CB electrons in BiGaCl$_{4}$ (C2/c) was studied in r2SCAN + SOC, where its Seebeck coefficient at 600 K (doping 1e+18 per cm³) equals -659 μV/K, its Seebeck coefficient at 600 K (doping 1e+19 per cm³) equals -461 μV/K, its Seebeck coefficient at 600 K (doping 1e+20 per cm³) equals -264 μV/K and its Seebeck coefficient at 600 K (doping 1e+21 per cm³) equals -76 μV/K.